tetragonal Mg3CuGa12 in P4/mmm; DFT (r2SCAN); Im ε_inter at ħω = 3 eV: 8.1; Im ε_inter at ħω = 5 eV: 2.3
FePd3 in I4/mmm; DFT (r2SCAN); Im ε_inter at ħω = 0.5 eV: 41; Im ε_inter at ħω = 0.75 eV: 46; Im ε_inter at ħω = 1 eV: 50; Im ε_inter at ħω = 1.25 eV: 44; Im ε_inter at ħω = 1.5 eV: 41; Im ε_inter at ħω = 2 eV: 30
tetragonal IrPdP in P4/nmm; DFT (r2SCAN); Im ε_inter at ħω = 3 eV: 13; Im ε_inter at ħω = 5 eV: 9.3
orthorhombic MoSi in Cmcm; DFT (r2SCAN); Im ε_inter at ħω = 3 eV: 12; Im ε_inter at ħω = 5 eV: 14
rhombohedral Ti2WRh9 in R3m; DFT (r2SCAN); Im ε_inter at ħω = 3 eV: 35; Im ε_inter at ħω = 5 eV: 8.1
tetragonal BaPt4Ga4 in P42/nmc; DFT (r2SCAN); Im ε_inter at ħω = 0.5 eV: 83; Im ε_inter at ħω = 0.75 eV: 60; Im ε_inter at ħω = 1 eV: 48; Im ε_inter at ħω = 1.25 eV: 41; Im ε_inter at ħω = 1.5 eV: 26; Im ε_inter at ħω = 2 eV: 18
hexagonal NbMnP in P-62m; DFT (r2SCAN); Im ε_inter at ħω = 0.5 eV: 86; Im ε_inter at ħω = 0.75 eV: 52; Im ε_inter at ħω = 1 eV: 44; Im ε_inter at ħω = 1.25 eV: 36; Im ε_inter at ħω = 1.5 eV: 31; Im ε_inter at ħω = 2 eV: 25
tetragonal MgTi3Pd12 in P4/mmm; DFT (r2SCAN); Im ε_inter at ħω = 0.5 eV: 24; Im ε_inter at ħω = 0.75 eV: 11; Im ε_inter at ħω = 1 eV: 23; Im ε_inter at ħω = 1.25 eV: 36; Im ε_inter at ħω = 1.5 eV: 50; Im ε_inter at ħω = 2 eV: 44
cubic Mg4Co7As6 in Im-3m; DFT (r2SCAN); Im ε_inter at ħω = 3 eV: 12; Im ε_inter at ħω = 5 eV: 9.1
tetragonal MgFe2Rh4Al in P4/mmm; DFT (r2SCAN); Im ε_inter at ħω = 0.5 eV: 7.8; Im ε_inter at ħω = 0.75 eV: 11; Im ε_inter at ħω = 1 eV: 17; Im ε_inter at ħω = 1.25 eV: 27; Im ε_inter at ħω = 1.5 eV: 36; Im ε_inter at ħω = 2 eV: 32
Na6PdAu2 in R-3m; DFT (r2SCAN); Im ε_inter at ħω = 0.5 eV: 29; Im ε_inter at ħω = 0.75 eV: 24; Im ε_inter at ħω = 1 eV: 18; Im ε_inter at ħω = 1.25 eV: 17; Im ε_inter at ħω = 1.5 eV: 13; Im ε_inter at ħω = 2 eV: 7.3
hexagonal Y3PdCd3Ge2 in P-62m; DFT (r2SCAN); Im ε_inter at ħω = 3 eV: 16; Im ε_inter at ħω = 5 eV: 7.1